Calculations on Pd3In [Pm-3m, No. 221] with LAK (remark: not checked against measurements) yield a Fermi surface area summed over both spins of 29.3 Å⁻², a mean Fermi velocity of 6.52 ×10⁵ m/s and a density of states at the Fermi level of 0.690 states/(eV atom). With r2SCAN+rVV10, we obtain for a 3-atom Cu cluster on bare WC(0001), ending in W (lowest flat-lying form) a shortest Cu-Cu distance within the cluster of 2.53 Å, a shortest distance to a surface W atom of 2.44 Å, a net Bader charge on the cluster of -0.72 e, a net Hirshfeld spin moment on the cluster of 0.0 μB and an adhesion energy against the free cluster frozen in this shape (positive if bound) of 8.30 eV. Calculations on interstitial Al in Pd2Al3 [P-3m1, No. 164] (most stable open-site configuration found, dumbbells excluded) with PBEsol + dilute-defect thermodynamics (remark: not checked against measurements) yield an effective (Arrhenius) formation energy at 300 °C (stoichiometric crystal) of 0.47 eV, an effective (Arrhenius) formation energy at 300 °C (0.2 at.% excess Al) of 0.22 eV and an effective (Arrhenius) formation energy at 300 °C (0.2 at.% excess Pd) of 0.78 eV. Calculations on Pb on Y's site in cubic Y2O3 [Ia-3] (on the 8a site with 6 O neighbours at a mean 2.28 Å, with the pure elements as reservoirs) with rev-vdW-DF2 with HSE06 band edges (remark: not checked against measurements) yield a formation energy with Fermi level in mid gap of 6.89 eV and a most stable charge with Fermi level in mid gap of -1 e. Calculations on a Ga atom (neighbours O at 1.86, 1.86, 1.93, 1.95 and 1.98 Å; nearest metal In at 2.99 Å; 2.12 Å from the defect) at an O vacancy (charge +1; the missing O was bonded to 1 In and 3 Ga; nearest metals Ga at 1.8 Å, Ga at 2.1 Å, Ga at 2.5 Å, In at 2.5 Å and Ga at 3.2 Å) in a-InGaZnO (In:Ga:Zn = 1:4:1) with r²SCAN (remark: a learned potential made the glass; this form is never the stable one in HSE06) yield a net s spin on the atom (in its PAW sphere) of 0.000 electrons, a net p spin on the atom (in its PAW sphere) of 0.002 electrons and a net d spin on the atom (in its PAW sphere) of 0.003 electrons. With CCSD(T)//ωB97X-D3(BJ), we obtain for the gas-phase dissociative ionization e⁻ + GaMeI → GaMe + I⁺ + 2 e⁻ (remark: not checked against measurements) a thermochemical threshold energy at 0 K of 11.87 eV. Calculations on a 5-layer stack of MoS2 in AbA CaC BcB CaC AbA stacking (bottom-up stacking notation, uppercase anions) with LDA (remark: not checked against measurements) yield a mean electrostatic potential at layer 2's atoms minus layer 1's (from the bottom) of 96.4 mV, a mean electrostatic potential at layer 3's atoms minus layer 2's (from the bottom) of 80.8 mV, a mean electrostatic potential at layer 4's atoms minus layer 3's (from the bottom) of -80.8 mV and a mean electrostatic potential at layer 5's atoms minus layer 4's (from the bottom) of -96.4 mV. Calculations on a Zr-for-Al substitution in ScAl7N8 [Cm, No. 8] (ordered alloy, substitution at a 2a site surrounded by 4 nitrogen atoms on average 1.91 Å away, grown to best favour this substitution, with zirconium and aluminum chemical potentials of -3.32 and -2.23 eV referenced to the pure elements) with r2SCAN with HSE06 band edges (remark: the host itself is unstable; the chemical potentials are unsure; not checked against measurements) yield a formation energy with Fermi level at valence band top (charge +1) of -1.41 eV, a formation energy with Fermi level at valence band top (charge 0) of 2.91 eV, a formation energy with Fermi level at valence band top (charge -1) of 7.73 eV, a formation energy with Fermi level at valence band top (charge -2) of 13.23 eV, a formation energy with Fermi level at valence band top (charge -3) of 19.27 eV and a formation energy with Fermi level in mid gap of 1.27 eV. With ωB97M-V/C-PCM//B3LYP-D4, we obtain for the aqueous cleavage of the Si-O bond of Si(OH)2F-OSiH3 (a cluster model of SiO2) by acid hydrolysis with H3O⁺ (4 further explicit waters, etchant at 1 mol/L, an alternative to the lowest path found, associative path) (remark: this method missed its lab check; probably too high, as the hydronium must stay beside the bond) a Gibbs energy barrier at 25 °C (largest rise from the reactants or any minimum reached first) of 80.7 kJ/mol. Calculations on an Er-for-Ti substitution in rutile (TiO2) with HSE06 yield a distance from the Er atom to its nearest neighbour, O (charge +1) of 2.12 Å, a displacement of the Er atom from the lattice site (charge +1) of 0.47 Å, a distance from the Er atom to its nearest neighbour, O (charge -1) of 2.16 Å and a displacement of the Er atom from the lattice site (charge -1) of 0.07 Å. With r2SCAN+rVV10, we obtain for the reaction C5H13O2Si* + H* → C3H8 + C2H6O2Si* at a full inhibitor layer of trimethoxy(propyl)silane (bound by Si(nPr)(OMe)3 + H* → SiC5H13O2* + CH4O; 1.6 per nm²) on a-Ta2O5 slab with 4.7 surface OH per nm² (supercell area of 1.27 nm²) (remark: this method missed its lab check on layers' densities and losses; one patch of a glass that a learned potential made; the gaseous product is hardly bound there; the slab has a lower form) a reaction energy (to the adsorbed products) of 1.32 eV. Calculations on Al on Zr's site in HfZrO4 [P21] (an ordered alloy, with the pure elements as reservoirs) with HSE06 (remark: a hybrid suits this metal reservoir poorly; not checked against measurements) yield a formation energy with Fermi level in mid gap of 3.44 eV, a most stable charge with Fermi level in mid gap of -1 e, a formation energy with Fermi level at valence band top (charge +1) of 3.64 eV and a formation energy with Fermi level at valence band top (charge -1) of 6.31 eV. Calculations on cubic Laves phase Al2La [Fd-3m] (r2SCAN structure) with HSE06 + Boltzmann transport with a constant relaxation time (remark: the same calculation in r2SCAN missed its lab check on Hall coefficients for a constant mean free path) yield an ordinary weak-field Hall coefficient at 295 K (negative if electron-like) of 3.57 ×10⁻¹⁰ m³/C. With r2SCAN+rVV10, we obtain for an inhibitor layer of butyl(dimethylamino)dimethylsilane (bound by SiMe2(nBu)(NMe2) → SiC8H20N* + ½ H2) on bare Ru(0001) (1.57 nm² cell) (remark: this method missed its lab check on layers' densities and losses) a reaction energy per added molecule (from 0 to 0.6 per nm²) of -1.97 eV, a reaction energy per added molecule (from 0.6 to 1.3 per nm²) of -1.57 eV, a reaction energy per added molecule (from 1.3 to 1.9 per nm²) of -1.07 eV and a reaction energy per added molecule (from 1.9 to 2.5 per nm²) of 0.04 eV. Calculations on an In atom (bonded to 4 O; 2.65 Å from the defect) at an O vacancy (charge 0; the missing O was bonded to 3 In; nearest metals In at 1.7 Å, In at 2.0 Å, In at 2.6 Å, In at 3.8 Å and In at 3.8 Å) in amorphous In2O3 (a-In2O3) with r²SCAN (remark: not checked against measurements; a learned potential made the glass; it may ionize in a larger cell; with the core hole its sign may differ) yield an initial-state In 1s binding-energy shift (relative to its element's mean in the defect-free film) of 0.56 eV and an initial-state In 1s binding-energy shift (relative to the same atom without the defect) of 0.43 eV. With r2SCAN+rVV10, we obtain for a near-interface Ge dangling bond backed by three Ge, HfO2 on Ge(001) (0.7 Å into the Ge from interface 2, the lower (001) face of Ge against HfO2, total charge 0, reaction: Ge• + H2 → Ge-H + H) (remark: one path at one site in one model; the released atom ends up bonded, not free; an end point may not be fully relaxed; more than one step, with one saddle converged; the path dips below its end; not checked against measurements) a reverse barrier of 0.56 eV.